Calculated properties

O3 adsorbed on hydroxylated anatase TiO2(001), with 4.7 terminal OH per nm², coverage 0.78 per nm², intact | r2SCAN+rVV10 (remark: not checked against measurements; the real surface's reconstruction is left out) | adsorption energy (negative if bound): -0.41 eV
reaction Ru(CH2CHCH2)2(cod)* → Ru(cyclo[CCH2CH2CHCHCH2CH2CH])(CH2CHCH2)2* + H* on Ru(0001), cod: 1,5-cyclooctadiene | RPBE//rev-vdW-DF2 (remark: this method puts whole depositions too far uphill) | ΔE of reaction with adsorbates at infinite separation: -0.89 eV